{"compound": "Ag2TeS", "space_group": "Cm", "method": "r2SCAN+rVV10", "4d-projected electron count per Ag site in the occupied bands": 9.8, "centroid of the occupied Ag 4d PDOS (E_VBM = 0) [eV]": -4.08, "5s-projected electron count per Te site in the occupied bands": 1.9, "centroid of the occupied Te 5s PDOS (E_VBM = 0) [eV]": -11.29, "5p-projected electron count per Te site in the occupied bands": 4.2, "centroid of the occupied Te 5p PDOS (E_VBM = 0) [eV]": -3.09}